When BaF6Sn (#148) is calculated with DFT-PBE, the mean atomic volume is 15.8 Å3/atom.